With PBEsol ΔSCF on r2SCAN geometries, we obtain for a pair made of an O-for-As substitution and H at an interstitial site in cubic GaAs (charge 0, atom: As with 4 Ga at 2.43 to 2.44 Å, 3.3 Å from the defect) (remark: such values missed their lab check; one k-point can split like atoms by about 0.3 eV) a change in arsenic 3d binding energy from its perfect-crystal value of -0.11 eV.